Calculated properties

Task: estimate the LAK ΔSCF on r2SCAN geometries result for an In atom (neighbours O at 2.03, 2.15, 2.16, 2.18, 2.32 and 2.34 Å; nearest metal Ga at 2.97 Å; 2.87 Å from the defect) at interstitial H (charge +1; as a hydroxyl; nearest metals Ga at 2.2 Å, Zn at 2.4 Å, Ga at 2.7 Å, In at 2.8 Å and In at 2.9 Å) in In-Ga-Zn oxide (amorphous, 1:4:1 metal atomic ratio) (remark: not checked against measurements; a learned potential made the glass; without the cell's charged background, about 0.2 eV higher per unit of positive charge).
Answer: In 3d BE shift vs. mean In BE of the defect-free film 0.03 eV

Q: What does HSE06 ΔSCF on r2SCAN geometries give for an In atom (neighbours O at 2.04, 2.07, 2.08, 2.29 and 2.35 Å; nearest metal Zn at 3.09 Å; 2.56 Å from the defect) at an O vacancy (charge +2; the missing O was bonded to 2 In and 2 Zn; nearest metals In at 2.1 Å, Zn at 2.4 Å, In at 2.6 Å, Zn at 2.8 Å and Zn at 2.8 Å) in In-Ga-Zn oxide (amorphous, 5:1:3 metal atomic ratio) (remark: not checked against measurements; a learned potential made the glass; includes a lasting rearrangement of the glass; without the cell's charged background, about 0.2 eV higher per unit of positive charge)?
A: The In 3d BE shift vs. mean In BE of the defect-free film is -0.05 eV.

Task: estimate the HSE06 ΔSCF on r2SCAN geometries result for an In atom (neighbours O at 2.12, 2.17, 2.18 and 2.29 Å; H at 1.82 Å; nearest metal Zn at 2.99 Å; 1.82 Å from the defect) at an O vacancy holding two H (charge 0; as two H on metals; the missing O was bonded to 3 In and 1 Zn; nearest metals In at 2.0 Å, Zn at 2.3 Å, In at 2.5 Å, In at 2.5 Å and Zn at 2.6 Å) in In-Ga-Zn oxide (amorphous, 2:1:3 metal atomic ratio) (remark: not checked against measurements; a learned potential made the glass).
Answer: In 3d BE shift vs. mean In BE of the defect-free film 0.00 eV

Q: What does r2SCAN ΔSCF give for a metal with a share of the trapped electrons at an O vacancy (charge 0) in non-crystalline In-Zn oxide of metal composition In:Zn = 1:1 (remark: not checked against measurements; a learned potential made the glass; some sites may ionize in a larger cell; some sites aren't minima in HSE06; some sites include a lasting rearrangement of the glass)?
A: The average In 3d binding energy shift of the 6 In atoms coordinated by 5 O, with respect to the In average in the defect-free film is -0.27 eV.

Task: estimate the r2SCAN ΔSCF result for an In atom (with a share of the trapped electrons; neighbours O at 2.15, 2.18, 2.23 and 2.27 Å; nearest metal In at 2.77 Å; 3.96 Å from the defect) at interstitial H (charge -1; as a hydroxyl; nearest metals Ga at 2.4 Å, In at 2.5 Å, In at 2.6 Å, Ga at 2.6 Å and Ga at 2.8 Å) in non-crystalline In-Ga oxide of metal composition In:Ga = 1:1 (remark: not checked against measurements; a learned potential made the glass; it may ionize in a larger cell; metals trap two of the electrons, and in HSE06 such forms are almost never as stable as charge +1; includes a lasting rearrangement of the glass; without the cell's charged background, about 0.2 eV higher per unit of positive charge).
Answer: In 3d BE shift vs. mean In BE of the defect-free film -0.58 eV

Task: estimate the HSE06 ΔSCF on r2SCAN geometries result for an In–Be defect pair (In_Ga–Be_i) in Ga1 N1 (charge +2, atom: In with 4 N at 2.09 to 2.21 Å, part of the defect) (remark: such values missed their lab check, which had only other elements).
Answer: ΔEB(In 3d) relative to In_Ga (q = 0) 1.05 eV

Q: What does LAK ΔSCF on r2SCAN geometries give for an In atom (with a share of the trapped electrons; neighbours O at 2.09, 2.10 and 2.11 Å; nearest metal In at 2.74 Å; 2.12 Å from the defect) at an O vacancy (charge 0; the missing O was bonded to 3 In and 1 Zn; nearest metals In at 1.8 Å, In at 2.1 Å, Zn at 2.4 Å, In at 2.4 Å and Ga at 2.9 Å) in In-Ga-Zn oxide (amorphous, 3:1:1 metal atomic ratio) (remark: not checked against measurements; a learned potential made the glass)?
A: The In 3d BE shift vs. mean In BE of the defect-free film is -0.03 eV.

Task: estimate the HSE06 ΔSCF on r2SCAN geometries result for an In atom (neighbours O at 2.07, 2.16, 2.18, 2.20, 2.27 and 2.45 Å; nearest metal In at 3.12 Å) in non-crystalline In-Zn oxide of metal composition In:Zn = 2:1 (non-defective cell, melt-quench realization 3) (remark: not checked against measurements; a learned potential made the glass).
Answer: In 3d BE shift vs. mean In BE of the defect-free film -0.34 eV

Task: estimate the HSE06 ΔSCF on r2SCAN geometries result for an In atom (with a share of the trapped electrons; neighbours O at 2.17, 2.20, 2.23, 2.24 and 2.24 Å; nearest metal Zn at 3.17 Å; 2.1 Å from the defect) at an O vacancy (charge 0; the missing O was bonded to 2 In and 2 Zn; nearest metals Zn at 1.7 Å, In at 2.1 Å, In at 2.1 Å, Zn at 2.7 Å and Zn at 3.3 Å) in non-crystalline In-Zn oxide of metal composition In:Zn = 1:2 (remark: not checked against measurements; a learned potential made the glass; it may ionize in a larger cell).
Answer: In 3d BE shift vs. mean In BE of the defect-free film -0.11 eV

Task: estimate the LAK ΔSCF on r2SCAN geometries result for an In atom (with a share of the trapped electrons; neighbours O at 2.14, 2.16, 2.17 and 2.28 Å; nearest metal In at 2.95 Å; 1.53 Å from the defect) at an O vacancy with one H 3.4 Å away (charge -1; as H on metal; the missing O was bonded to 2 In, 1 Ga and 1 Zn; the metals nearest to the vacant site are In at 1.5 Å, In at 1.8 Å, In at 2.6 Å, In at 2.8 Å and Ga at 3.4 Å) in In-Ga-Zn oxide (amorphous, 2:3:1 metal atomic ratio) (remark: not checked against measurements; a learned potential made the glass; metals trap two of the electrons, and in HSE06 such forms are almost never as stable as charge +1; without the cell's charged background, about 0.2 eV higher per unit of positive charge).
Answer: In 3d BE shift vs. mean In BE of the defect-free film -0.30 eV

Q: What does HSE06 ΔSCF on r2SCAN geometries give for an In atom (neighbours O at 2.08, 2.23, 2.24, 2.28 and 2.38 Å; H at 1.76 Å; nearest metal In at 3.06 Å; 1.76 Å from the defect) at interstitial H (charge -1; as H on metal; nearest metals In at 1.8 Å, In at 1.9 Å, In at 2.1 Å, Zn at 3.1 Å and In at 3.4 Å) in amorphous In-Zn oxide (In:Zn = 5:1) (remark: not checked against measurements; a learned potential made the glass; the structure isn't a minimum in HSE06; usually not the lowest form at this charge; without the cell's charged background, about 0.2 eV higher per unit of positive charge)?
A: The In 3d BE shift vs. mean In BE of the defect-free film is 0.21 eV.

Task: estimate the PBEsol ΔSCF on HSE06 geometries result for an In atom (bonded to 3 O at 2.11 to 2.25 Å and 1 Ga at 2.64 Å; 3.3 Å from the defect's centre; 6.2 Å into the amorphous InGaZnO4 from the other interface) at an O vacancy with added 2 H (charge +2; 5.1 Å into the amorphous InGaZnO4 from the interface) in a stack of a-HfO2 on a-InGaZnO4 (remark: atoms' shifts narrowly missed their lab check; one small model of the interface; includes a wider rearrangement of the stack; the passivant doesn't stay bonded at the defect).
Answer: In 3d core-electron binding energy shift (ΔCEBE), zeroed at the interior average of the amorphous InGaZnO4 film without the defect 0.48 eV, In 3d core-level shift in the initial-state approximation, relative to the average for atoms inside the amorphous InGaZnO4 in the absence of the defect 0.79 eV and final-state shift ΔEFS(In 3d) vs. the mean line inside a-InGaZnO4 without the defect -0.31 eV